Calculations on Y2AuSi2 [P4/mbm] with r2SCAN yield a DOS within ~0.2 eV of EF of 0.508 states/eV per atom.
With PBEsol, we obtain for the (110) surface of Co2Ni2GeSi3 [Fmm2] (6.6 Å film) a DOS within ~0.2 eV of EF of 0.639 states/eV per atom and a DOS spin polarization near EF of -2.52 %.
Calculations on the (110) surface of Fe5Co3PdNi [P4mm] (5.7 Å film) with PBEsol yield a DOS within ~0.2 eV of EF of 0.816 states/eV per atom, a DOS spin polarization near EF of -64.39 % and a highest spin magnetic moment among all atomic sites of 2.983 μ_B.
With optB88-vdW, we obtain for a (112̄0)-oriented trigonal CaIn₂Ge₂ surface [P3̄m1] (6.6 Å thin film) a DOS within ~0.2 eV of EF of 0.360 states/eV per atom.
With r2SCAN, we obtain for a slab model of the (101̄1) surface of AuAg₄ (slab thickness ca. 10 Å, Miller indices {733} referred to the underlying cubic lattice) a DOS within ~0.2 eV of EF of 0.249 states/eV per atom.
With SOGGA, we obtain for trigonal AuAg₄In [P3m1] a DOS within ~0.2 eV of EF of 0.275 states/eV per atom.
With HSE06, we obtain for a slab model of the (100) surface of BaGa₃Al (t ≈ 11 Å, outermost Al atoms replaced with In) (remark: doubtful) a DOS within ~0.2 eV of EF of 0.429 states/eV per atom.
Calculations on tetragonal CrRh [P4/mmm] with HSE06 yield a DOS within ~0.2 eV of EF of 0.482 states/eV per atom and an average electron speed at the Fermi level of 6.963 10⁵ m/s.